In₂AlN₃ (indium aluminum nitride) (Immm)
functional: mBJ
hole mass (harmonic mean over directions): 0.623 m_e